Calculated properties

With DFT (r2SCAN), we obtain for Li₂NaSb (Fm3̄m) (calculated at 300 K) a median phonon MFP for thermal transport of 16 nm, a median vg (heat carriers) of 2.2 km/s and a median lifetime of heat-carrying phonons of 7.4 ps.
Calculations on N₂O₃Zr₃ (Cmc2₁) with DFT (r2SCAN) yield a Kurtz–Perry effective second-harmonic generation coefficient dKP of 4.42 pm/V, a largest nonlinear optical coefficient d with fundamental and second harmonic polarised in the same direction of 6.47 pm/V and a Miller δ of 0.050 pm/V.